crystal	symmetry	case	method	remark	result	experimental value
RuCl2(CO)3(ads) → RuCl2(CO)2(ads) + CO(ads) on RuAl(100) (Al termination, Cl precoverage 3.7 nm⁻²)	-	slab area 1.07 × 10⁻¹⁴ cm² per cell	harmonic transition-state theory on rev-vdW-DF2	this method missed its lab check on clean surfaces' barriers; the search may have missed a lower arrangement of the layer; may be too fast, as any rise to the separated fragments isn't counted	log10 k_fwd (s⁻¹) at 200 °C 1.0; log10 k_fwd (s⁻¹) at 300 °C 2.8; log10 k_fwd (s⁻¹) at 400 °C 4.1; log10 of the reactive sticking coefficient at 300 °C, neglecting site blocking by the layer 0.0	-
Rh	Fm-3m	(430) surface, unreconstructed, vicinal to (110)	RPBE on rescaled PBEsol geometries	not checked against measurements	work function φ 4.39 eV	Rh (fcc, Fm-3m): work function = 4.8 eV (photoelectric)
amorphous In-Zn mixed oxide with a molar In-to-Zn ratio of 2:1	-	O atom (bonded to 3 In and 1 Zn; 2.26 Å from the defect) at interstitial H (charge -1; as a hydroxyl; nearest metals Zn at 2.4 Å, Zn at 2.5 Å, Zn at 2.5 Å, Zn at 2.6 Å and In at 3.0 Å)	r2SCAN	such values missed their lab check; a learned potential made the glass; it may ionize in a larger cell; metals trap two of the electrons, and in HSE06 such forms are almost never as stable as charge +1	C_Q (e²qQ/h) of ¹⁷O 4.69 MHz; asymmetry parameter of the nuclear quadrupole interaction 0.67	-
amorphous In-Ga-Zn oxide (In:Ga:Zn = 3:1:1)	-	In atom (with a share of the trapped electrons; neighbours O at 2.10, 2.13, 2.21 and 2.22 Å; nearest metal Zn at 3.00 Å; 1.62 Å from the defect) at an O vacancy (charge 0; the missing O was bonded to 2 In and 2 Zn; nearest metals In at 1.6 Å, In at 1.8 Å, Zn at 2.3 Å, Zn at 2.5 Å and Zn at 3.2 Å)	r2SCAN	such values missed their lab check, which had only other elements; a learned potential made the glass; includes a lasting rearrangement of the glass; the sign means little, as η is near 1	¹¹⁵In C_Q 91 MHz; asymmetry parameter of the nuclear quadrupole interaction 0.98	-
CH3OH adsorbed on Ir(211) precovered with 1.6 acac per nm²	-	1.82 nm² cell, acac: acetylacetonate	rev-vdW-DF2	this method missed its lab check on clean surfaces; the layer has a lower arrangement that the search missed; the search may have missed a lower arrangement of the layer; the clean surface's cell may differ in width	ΔΔE_ads vs. clean surface (positive = weaker binding) -0.17 eV	-
Sb_6 cluster on the clean wurtzite ZnO(10-10) surface	-	lowest-lying isomer found, unreacted with the support	HSE06+D3(BJ)//r²SCAN+rVV10	the same calculation in r2SCAN+rVV10 missed its lab check; a larger cell may hold a lower, longer shape; the flat form isn't level	average adatom–adatom binding energy per atom of the cluster, isolated-adatom reference (positive = attractive) 1.10 eV; mean adsorption energy per atom relative to free atoms (positive = exothermic) 2.97 eV; E_4 + E_2 − E_N (adsorbed clusters, N the total number of atoms) 0.76 eV	-
alpha-Al2O3	R-3c	N on O's site next to a vacancy of O, net spin 1 μB at charge +2 and 0 μB at charge +1, in a metastable form at charge +1	r2SCAN	such barriers missed their lab check, and real ones can be far lower	ΔE_b for hole capture, q = +1 (classical, from potential energy curves along the configuration coordinate) 0.00 eV; Marcus hole-capture barrier, q = +1 0.01 eV	-
pseudomorphic Al0.25Ga0.75N on GaN(0001)	-	Ga atom (bonded to 3 N at 1.88 Å and 1 H at 1.93 Å; bonded to the added H; 1.7 Å into the GaN from the interface at the Ga face (0001) of GaN) at interstitial H (charge +1; 0.2 Å into the Al0.25Ga0.75N from the interface at the Ga face (0001) of GaN) in a stack	HSE06 ΔSCF	atoms' shifts narrowly missed their lab check; one small model of the interface; the alloy is an ordered stand-in	Ga 2p binding energy minus its average over interior sites of the GaN without the defect 1.20 eV	-
HfN	Fm-3m	Cl trapped at a vacancy of N, Cl next to 6 Hf and 12 N	r2SCAN	rough, from a coarse k-mesh	Ω_rel 11.1 Å³	-
otherwise H-covered Ge(001) with a (2×1) reconstruction	-	reaction Si2Cl6(g) → SiCl3* + SiCl3* (dissociative adsorption) at the two atoms of one dimer (bare Ge and bare Ge), slab model with a 2.56 nm² lateral cell	r²SCAN+rVV10	other bonds change too	ΔE_ZPE of the barrier from an intermediate -0.03 eV; zero-point correction to E_TS, with the separated reactants as the zero of energy -0.01 eV; zero-point correction to ΔE_rxn, from the separated reactants to the product 0.03 eV	-
ZnInGaO4	R3m	Ce on Ga's site, ordered model, charge +1, no free-carrier scattering, 1e20 defects/cm³	PBEsol (partly with r²SCAN force constants) + T-matrix and Boltzmann transport	the same calculation in r2SCAN missed its lab check on dopants that give free carriers; the real, disordered material conducts heat much less well	mean phonon-defect scattering rate at 0.5 THz (mass perturbation only) 0.0067 ns⁻¹; mean phonon-defect scattering rate at 1 THz (mass perturbation only) 0.12 ns⁻¹; mean phonon-defect scattering rate at 1.5 THz (mass perturbation only) 0.75 ns⁻¹; mean phonon-defect scattering rate at 2 THz (mass perturbation only) 2.4 ns⁻¹; mean phonon-defect scattering rate at 3 THz (mass perturbation only) 6.7 ns⁻¹; mean phonon-defect scattering rate at 4 THz (mass perturbation only) 36 ns⁻¹	-
bare (111)-oriented palladium surface	-	surface Pd atom (bonded to 9 Pd, and to C of the adsorbate; 0.1 Å above the adsorbate-free surface's top heavy atom) beside reacted MgCp2 (split into C5H5Mg (on Pd) and C5H5 (on Pd)), adsorbed at an areal density of 0.95/nm²	r²SCAN+rVV10	other products may be lower	d_min(Pd–Pd) 2.72 angstrom; d_max(Pd–Pd) 2.80 angstrom; bond length between surface Pd and adsorbate C 2.09 angstrom	-